DFT results

[DFT (PBEsol)] CeAu4ZnGa [I-4m2]: magnetic moment = 0.1 μB per atom
[r2SCAN+rVV10] Ca2CrI6 [P-31m], under an applied pressure of 1 GPa: magnetic moment = 0.4 μB per atom
[hybrid DFT (HSE06)] Ba6Re2N6O [R-3], biaxially strained by -0.8% in the (0001) plane: magnetic moment = 0.0 μB per atom
[LDA+U] BaVI4 [P2/m], magnetic moments in a 120° spiral: magnetic moment = 0.0 μB per atom